First-principles data

DFT-r2SCAN run on EuOs4B4 [P42/n] finished: quadrupole coupling size (Os) = 436 MHz, highest NQR line (Os) = 231 MHz, field gradient's asymmetry (B) = 0.45
r2SCAN with spin–orbit coupling run on rhombohedral Mg₂FeCo₃ [R3̄m] finished: orbital moments (spins along c, Fe) = 0.055 μB, orbital moments (spins along a, Fe) = 0.069 μB
HSE06 with spin–orbit coupling run on CsCl-type CsBr, electron transport finished: Seebeck coefficient at 300 K (doping 1e+18 per cm³) = -340 μV/K, Seebeck coefficient at 300 K (doping 1e+19 per cm³) = -158 μV/K, Seebeck coefficient at 300 K (doping 1e+20 per cm³) = -55 μV/K
DFT-r2SCAN run on rhombohedral PdPtAuB [R3m], 197Au Mössbauer spectrum finished: quadrupole splitting (Au) = -1.52 mm/s, field gradient Vzz (Au) = -14.4 ×10²¹ V/m², field gradient's asymmetry (Au) = 0.00
r2SCAN with spin–orbit coupling run on tetragonal Sc₅Co₄Au [P4/mmm] finished: magnetic anisotropy constant = -0.047 MJ/m³, magnetic anisotropy energy = -0.012 meV per magnetic atom
DFT-HSE06 run on monoclinic Cu₂HgSiTe₂Se₂ [C2], Se vacancy (V(Se)) finished: transition level above valence band (0/-1) = 0.64 eV, transition level below conduction band (0/-1) = 0.20 eV
DFT-r2SCAN run on monoclinic CaPO₃ [P2₁/c] finished: electron polaron mass = 2.8 m_e
r2SCAN with spin–orbit coupling run on LaCrAsO [P4/nmm] finished: orbital moments (spins along a, Cr) = -0.010 μB
DFT-r2SCAN run on tetragonal K₂SrV₄O₁₂ [P4/nbm], temp. 300 K finished: lattice thermal conductivity = 1.4 W/(m K), isotopically pure lattice thermal conductivity = 1.4 W/(m K), lattice thermal conductivity in 100 nm grains = 1.3 W/(m K), lattice thermal diffusivity = 0.73 mm²/s, heat capacity weighted anharmonic linewidth percent of frequency = 3.8
r2SCAN+rVV10 with HSE06 band edges run on tetragonal CsAgO [I4/mmm], Ba-on-Cs substitution (Ba(Cs)), growth conditions most conducive to defect formation (remark: further charges may be stable) finished: formation energy with Fermi level in mid gap = 0.69 eV
r2SCAN with spin–orbit coupling run on Ti2Mn2Ir2AlSi [P-4m2] finished: magnetic anisotropy constant = 0.25 MJ/m³, magnetic anisotropy energy = 0.33 meV per magnetic atom
r2SCAN with spin–orbit coupling run on monoclinic MnNi₄Si [C2/m] finished: orbital moments (spins along b, Mn) = 0.017 μB, orbital moments (spins along [0.48 0 1], Mn) = 0.017 μB
r2SCAN with spin–orbit coupling run on tetragonal V₃MnRu₂ [P4/mmm] finished: orbital moments (spins along c, Mn) = 0.013 μB, orbital moments (spins along c, Ru) = 0.022 μB, orbital moments (spins along a, Mn) = 0.014 μB, orbital moments (spins along a, Ru) = 0.022 μB
DFT-r2SCAN run on tetragonal ScRhPtGa [I4̄m2] finished: field gradient Vzz (Pt) = 12.5 ×10²¹ V/m², field gradient's asymmetry (Pt) = 0.00
r2SCAN+U run on triclinic MoO(SO₄) [P1̄], temp. 300 K finished: frequency below which heat is carried in 100 nm grains (50%) = 72 cm-1, frequency below which heat is carried in 100 nm grains (90%) = 215 cm-1
DFT-r2SCAN run on orthorhombic Sr₂Au₂Pb [Cmmm] finished: daylight through a 10 nm film = 46 %
r2SCAN+U shifted to the HSE06 gap run on monoclinic Cu₃TiO₄ [C2/m] finished: refractive index at 589 nm (at 21° from a) = 2.57, refractive index at 589 nm (at 38° from c) = 2.84, refractive index at 589 nm (along b) = 2.99
DFT-r2SCAN run on tetragonal Rh₄Cu₁₅Au [P4/mmm], 197Au Mössbauer spectrum finished: quadrupole splitting (Au) = -0.01 mm/s
r2SCAN with HSE06 band edges run on triclinic ordered Hf₀.₈₇₅Zr₀.₁₂₅O₂ [P1̄], Hf-on-Zr antisite (Hf(Zr)), growth conditions most conducive to defect formation (remark: further charges may be stable) finished: formation energy with Fermi level in mid gap = -0.01 eV
DFT-r2SCAN run on monoclinic YAl₃N₄ [Cm] (remark: signs depend on the cell's orientation) finished: Pockels coefficient (r62) = 0.30 pm/V, Pockels coefficient (r21) = 0.27 pm/V, Pockels coefficient (r13) = -0.17 pm/V, Pockels coefficient (r51) = -0.04 pm/V
r2SCAN with spin–orbit coupling run on monoclinic Co₂PdNb₄Se₁₂ [C2/m] (remark: The undoped crystal's own electrons and holes change the coefficient by 10 μV/K or more up to 10²⁰ per cm³ at 300 K, up to 10²¹ at 600 K and up to 10²¹ at 900 K, and the second set's often at heavier doping and lower temperature too. Those values, of which some even have their sign reversed, hang on the overlap, and on giving electrons and holes the same relaxation time. r2SCAN can close a real gap) finished: undoped Seebeck coefficient with scattering by density of states (300 K) = -48 μV/K, undoped Seebeck coefficient with scattering by density of states (600 K) = -65 μV/K
evGW0 run on AgInTe2 [I-42d], on the r2SCAN+rVV10 structure finished: computed least direct gap = 1.20 eV [experiment: smallest direct gap 1.12 eV (300 K, absorption)]
r2SCAN with spin–orbit coupling run on rhombohedral YSc₃Fe₈ [R3m] finished: orbital moments (spins along c, Y) = -0.007 μB, orbital moments (spins along a, Y) = -0.007 μB
r2SCAN with spin–orbit coupling run on tetragonal ZrP₂S₆ [P4₂/m] finished: undoped Seebeck coefficient (a, 900 K) = -198 μV/K